Simulation summary

crystal  system  functional  remark  harmonic vibrational frequency [cm^-1]
a-SiO₂ with 4.1 surface OH sites per nm²  band of the symmetric C-H stretch of CH2 bonded to C and N (the lower in wavenumber of 2 such; one mode per cell) at the reacting site before the step (O)2Hf(NEtMe)2* + H2O → (O)2Hf(NEtMe)(OH)* + HNEtMe (earlier: Hf(NEtMe)4 binds at O-H and loses NEtMe as HNEtMe, then the grafted group loses NEtMe as HNEtMe to another O-H), 1.5 nm² cell  GGA-PBEsol  such values missed their lab check in r2SCAN+rVV10; one small patch, and a learned potential made the glass  2855